According to SevenNet-l3i5 (machine-learned potential), ZnSe (P63/mmc) has an E − EZB of 307.6 meV atom⁻¹.
At the PET-OMat-S (machine-learned potential) level, NiAs-type MgSe (No. 194) shows an E − EZB of 27.08 meV atom⁻¹.
According to GFN1-xTB (tight binding), In1 P1 (No. 187) has an E − EZB of 170.3 meV atom⁻¹.
According to DFT (r2SCAN), rock-salt CdS (Fm-3m) (started as Pmmn) (remark: doubtful: it includes the strain energy of another functional's geometry) has an E − EZB of 84.45 meV atom⁻¹.
At the DFT-PBE level, NaCl-type AlAs (remark: doubtful: it includes the strain energy of another functional's geometry) shows an E − EZB of 276.2 meV atom⁻¹.
According to r2SCAN+D4, Cd1 O1 (No. 225) has an E − EZB of -115.6 meV atom⁻¹.
According to DFT (r2SCAN), Ga1 P1 (No. 166) has an E − EZB of 149.2 meV atom⁻¹.
At the DFT (LDA) level, GaAs (P63/mmc) (remark: doubtful: it includes the strain energy of another functional's geometry) shows an E − EZB of 296.9 meV atom⁻¹.
At the revPBE level, O1 Zn1 (remark: doubtful: it includes the strain energy of another functional's geometry) shows an E − EZB of -7.42 meV atom⁻¹.
According to DFT (LDA), As1 In1 (No. 59) (remark: doubtful: it includes the strain energy of another functional's geometry) has an E − EZB of 198.4 meV atom⁻¹.
At the PET-OMAD-S (machine-learned potential) level, rocksalt InN (NaCl-type starting structure) shows an E − EZB of 154.4 meV atom⁻¹.
According to MACE-MPA-0 (machine-learned potential), B8 BeSe has an E − EZB of 489.4 meV atom⁻¹.
According to PW91, B1 P1 (No. 187) (remark: doubtful: it includes the strain energy of another functional's geometry) has an E − EZB of 1334 meV atom⁻¹.
According to SevenNet-l3i5 (machine-learned potential), wurtzite AlP (P63mc) has an E − EZB of 7.90 meV atom⁻¹.
According to AM05, Te1 Zn1 (No. 181) has an E − EZB of 143.3 meV atom⁻¹.
At the DFT (r2SCAN) level, Cd1 Te1 (No. 194) (remark: doubtful: it includes the strain energy of another functional's geometry) shows an E − EZB of 195.9 meV atom⁻¹.